According to CCSD(T)//PBE0-D3(BJ), the gas-phase reaction WCl5(NHMe) → WCl5 + NHMe (remark: not checked against measurements; spin-orbit coupling is treated only roughly) has a bond dissociation enthalpy at 298 K of 224.8 kJ mol⁻¹.